r2SCAN+rVV10 predicts that molybdenite (moly disulfide) [P63/mmc] has a formation energy from the elements of -1.0 eV/atom. Measurements on it find a formation enthalpy of -275 kJ/mol (298 K).